MgLi2Br4 in Cmmm by r2SCAN+rVV10 -> magnetic moment per atom 0.0 μ_B/atom
Bi4Co4Mn2Nb in P4/mmm by r2SCAN -> weighted surface energy of the Wulff shape 0.55 J/m^2, largest {hkl} Wulff area fraction 60 %, particle flatness (Wulff model) 1, degree of elongation of the equilibrium particle shape 1.68, sphericity (Wulff construction) 0.86, formation energy of a 5 nm nanoparticle 0.224 eV/atom
Cu3HfTa3O12 in R3c, (0001) surface by r2SCAN -> specific surface energy 1.1 J/m^2
Be5Cu9AgSi5Te20 in I-4, (1 0 0) facet by r2SCAN+rVV10 -> specific surface energy 0.7 J/m^2
HfBi12O20 in I23 by r2SCAN -> magnetic moment per atom 0.0 μ_B/atom
BeGa2O4 in Pnma, F on O's site by a hydrogen-like model (on r2SCAN's band mass) (remark: a hydrogen-like estimate) -> dopant donor level below the CBM (HSE06) 0.04 eV, HSE06 trap depth of the deepest defect level, relative to the nearest band edge 0.04 eV
Th2CsSb3 in P-3m1 by r2SCAN -> enthalpy of formation -1.0 eV/atom
BiLiNaSbSe4 in P2/m by G0W0 with spin-orbit coupling -> computed E_g 1.2 eV
AlAuF8 in Pccn by HSE06 -> computed lowest direct bandgap 3.72 eV
Mo2N3 in P6_3/mcm, (0001) facet, slab: large by r2SCAN -> hydrogen adsorption energy calculated with the r²SCAN functional -2.10 eV
Ga2Sr2O5 in Ima2 by HSE06 -> computed E_g 3.4 eV
Fe3Mn in P4/mmm by r2SCAN -> density 7.61 g/cm^3, energy relative to competing phases 79 meV atom⁻¹, cohesive energy (E_coh) 4.23 eV/atom, DOS at E_F 0.74 per eV per atom